Simulation summary

Within r2SCAN, Sr3Sn2O7 (I4/mmm) is found to have a mass density of 5.96 g/cm³, an energy relative to competing phases of 14 meV atom⁻¹ and an E_coh per atom of 5.21 eV/atom. the Si(001) surface with 3 added O (configuration 936076) was studied in PBEsol, where its ΔE vs. initial structure equals -0.85 eV. Within r2SCAN, BaCO3 (R3m) is found to have an energy relative to competing phases of 21 meV atom⁻¹. A (01-15)-oriented surface of La3ThN4 (R-3m) was studied in PBE, where its E_surf equals 0.91 J/m2. lanthanum zirconium oxide pyrochlore was studied in PBEsol, quasi-harmonic to first order, where its direction-averaged linear CTE at 300 K from PBEsol equals 10.3 ppm/°C, its average linear thermal expansion coefficient from 300 to 1000 K calculated with PBEsol equals 11.4 ppm/°C and its mode-averaged Grüneisen parameter at 300 K calculated with the PBEsol functional equals 2.14. As measured, it has a linear thermal expansion coefficient of 9.1 10⁻⁶/K (pyrochlore, 303 to 1273 K). Within r2SCAN, ReFe4Ir (Cmmm) is found to have a mass density of 13.18 g/cm³, an energy relative to competing phases of 118 meV atom⁻¹, an E_coh per atom of 5.57 eV/atom and a density of states at the Fermi level of 0.77 per eV per atom. A hydrogen interstitial in NpOsB4 (Cmmm) was studied in r2SCAN, where its binding energy for single-H insertion equals -1.18 eV, its ΔV_rel(H_i) equals 3.0 Å³ and its ΔM_tot of the cell on adding one H atom equals 0.04 Bohr magnetons. Within LDA against the same structure, CoTaTe2 (P21/c) (compare: structure) is found to have a LDA energy above the lower-energy polymorph in the trial report of 55 meV atom⁻¹.